{"compound": "monoclinic In₂Ga₄PSb₅", "space_group": "Cm, no. 8", "method": "PET-OMat-S (machine-learned potential)", "shear modulus (Hill average) [GPa]": 25.98, "Young's modulus (Hill average) [GPa]": 65.14, "Poisson's ratio (Hill average)": 0.254, "Vickers hardness (empirical estimate) [GPa]": 3.923, "longitudinal speed of sound in a polycrystal [km/s]": 3.881, "transverse speed of sound in a polycrystal [km/s]": 2.230}
{"compound": "Bi3InS6", "space_group": "R3m", "system": "at 1.5 GPa", "method": "MACE-MPA-0+D3(BJ) (machine-learned potential)", "volume [Å³/atom]": 24.0}
{"compound": "tetragonal IrPt", "space_group": "I4₁/amd, no. 141", "method": "PBEsol", "lattice constant a [Å]": 3.870, "lattice constant c [Å]": 7.757, "density [g/cm³]": 22.15, "mean distance to the nearest neighbour [Å]": 2.736, "shortest distance from Pt to another atom [Å]": 2.736}
{"compound": "trigonal Lu₂AsTe", "space_group": "P3̄m1, no. 164", "method": "optB86b-vdW", "remark": "doubtful: it includes the strain energy of another functional's geometry", "energy relative to the P63/mmc order [meV/atom]": 97.04}